DFT results

- loss of one CH$_{3}$CH(CH$_{2}$)CH$_{3}$ ligand from Ti(CH$_{3}$CH(CH$_{2}$)CH$_{3}$)(CH$_{3}$)Cl$_{2}$* to form Ti(CH$_{3}$)Cl$_{2}$* and CH$_{3}$CH(CH$_{2}$)CH$_{3}$* on aluminum-terminated Al$_{3}$Ti(110): optB88-vdW//rev-vdW-DF2 (remark: this method puts whole depositions too far uphill) ΔE$_{rxn}$ (species adsorbed separately) 0.21 eV
- Zn$_{4}$SeS$_{3}$ (P$\bar{4}$3m, No. 215), Se-site Sb (SbSe), chemically ordered alloy: r2SCAN with HSE06 band edges (remark: a further charge may be stable; a charge may not be stable; this method missed its lab check) highest stable charge state 5 e
- SiO$_{2}$(101) (α-cristobalite, single SiOH: 4.9 nm⁻²), C atom (in a molecule with no bond to the surface; bonded to 2 H, C and S) of intact adsorbed HexSH, 0.61 nm⁻² coverage: r2SCAN on r2SCAN+rVV10 geometries Bader charge on C in the ground state -0.10 e, Bader atomic charge q(C) in the core-hole final state, hole charge counted -1.04 e, increase in the adsorbate's Bader electron population with the core hole (an overestimate of the charge transfer) 0.06
- m-HfO$_{2}$, O-site F (FO), charge 0, spin 1/2, on the O site with 3 Hf at a mean 2.08 Å, about C1 symmetry, nucleus: Hf with 7 O at 2.04 to 2.26 Å, 5.66 Å from the atom with the most spin: r2SCAN on HSE06 geometries (remark: hardly checked against measurements for such a metal; the orbital term is left out, and may be large; the isotropic part lacks core polarization) ¹⁷⁷Hf Fermi contact hyperfine interaction 15.8 MHz, ¹⁷⁷Hf anisotropic hyperfine parameter b (A∥ = a + 2b) -0.42 MHz